a-SiO2 terminated by OH at an areal density of 4.1 nm⁻², band of the torsion of OH bonded to Si (one mode per cell) at the reacting site before the step O-H* + Hf(NEtMe)4 → O-Hf(NEtMe)3* + HNEtMe, slab model with a cell area of 1.5 nm²
functional: PBEsol
remark: not checked against measurements; one small patch, and a learned potential made the glass; less sure, as it couples to atoms that were held; rough, from few k-points
infrared intensity (per cell, summed over both in-plane directions): 6.9 km/mol

Si(110) covered with hydrogen except at the reacting site, band of the bend of SiH bonded to three Si (4 modes per cell) at the reacting site after the step SbH3(g) → SbH2* + H* (at two bonded surface atoms (bare Si and bare Si)), slab model with a cell area of 1.3 nm²
functional: r²SCAN+rVV10
remark: not checked against measurements; this method's intensities are noisy on Si and Ge, and weak ones by twofold or more; the product may have lower forms
infrared intensity (per cell, field normal to the surface): 2.1 km/mol